First-principles data

Formula; Symmetry; System; Theory; Remark; Result
Mn2FeCo; -; (11-20)-oriented slab, about 7 Å thick; DFT (PBEsol); doubtful; "DOS near EF (about ±0.2 eV) 1.279 states/eV per atom; spin polarization P close to the Fermi level -4.81 %; largest local spin magnetic moment μ_spin 3.365 Bohr magnetons"
Mg3RhAg2; P-3m1; (10-10) surface, 3.9 Å film; HSE06 hybrid DFT; -; DOS near EF (about ±0.2 eV) 0.273 states/eV per atom
CaAg2In; P63/mmc; (10-10) surface, 4.1 Å film; DFT (PBEsol); doubtful; DOS near EF (about ±0.2 eV) 0.483 states/eV per atom
BaCa3Pd; P6_3/mmc; -; vdW-DF2; doubtful; DOS near EF (about ±0.2 eV) 0.866 states/eV per atom
WIr2Al; P4/mmm; (110) surface, 4.0 Å film; r2SCAN meta-GGA; -; DOS near EF (about ±0.2 eV) 0.779 states/eV per atom
SrRuGe3(100) surface; I4mm; 11.1 Å film; r2SCAN meta-GGA; -; DOS near EF (about ±0.2 eV) 0.538 states/eV per atom
Ca2IrZn6(0001) surface; P-3m1; 11.9 Å film; OFR2; doubtful; DOS near EF (about ±0.2 eV) 0.453 states/eV per atom
Zr3MoAl2N2; P3m1; -; BEEF-vdW; -; DOS near EF (about ±0.2 eV) 0.395 states/eV per atom